Simulation summary

Formula, Symmetry, Theory, Calculated min. direct gap [eV]
KH3CO, "P2_1/m, #11", r2SCAN meta-GGA, 4.07